compound  symmetry  system  functional  remark  result
BaSn$_2$Te$_3$  P$\bar{3}$m1, no. 164  -  PBEsol  -  E$_{form}$ -0.74 eV per atom
Ti2Cr  I4/mmm  (101) surface, 11.6 Å film  HSE06  -  N(E) within ~0.2 eV of E$_F$ 0.879 states/eV per atom
Ru4CuAl5  P4/mmm  -  HSE06  doubtful: it includes the strain energy of another functional's geometry  E$_{form}$ -0.77 eV per atom
phi-AgIn2  I4/mcm  W substituting for In, 1 in 16  MS0  doubtful: it includes the strain energy of another functional's geometry  energy of substitution 3.55 eV